Crystal; Symmetry; Functional; E_form [eV/atom]
Ca₆InAl₂; Immm; r²SCAN; -0.26
ScTaGe; P4/nmm; r²SCAN; -0.67
VFe₂Pt₈; C2/m; r²SCAN; -0.35
KPb; I4₁/acd; r²SCAN; -0.37
NiCuGaAl; F-43m; r²SCAN; -0.32
NpBrCl₂; Cc; r²SCAN+rVV10; -2.21
RbGdTeSe; R3m; r²SCAN+rVV10; -1.81
CsW3Cl9; P-3; r²SCAN+U+rVV10; -1.14